First-principles data

Formula, Space group, System, Functional, Remark, Result
Ru, "P6₃/mmc, hexagonal", substitutional Na, PBEsol on r2SCAN geometries, not checked against measurements, solution energy of Na relative to bulk Na 3.39 eV
TiN(001)/a-HfO₂/TiN(001) (+5.2 O/nm²), -, O atom (bonded to 1 Ti at 1.80 Å and 2 Hf at 2.08 to 2.21 Å; bonded to the added Ti; 3.9 Å into the amorphous HfO2 from the electrode's outer plane) at Ti on Hf's site (2.6 Å into the amorphous HfO2 from the electrode's outer plane) in a stack, LAK ΔSCF on r2SCAN geometries, "atoms' shifts narrowly missed their lab check; one small model of the interface; the stack has a lower, rebuilt form; the oxide's binding energies are probably too high", O 1s core-level binding energy referenced to E_F and calibrated against one experimental peak 529.63 eV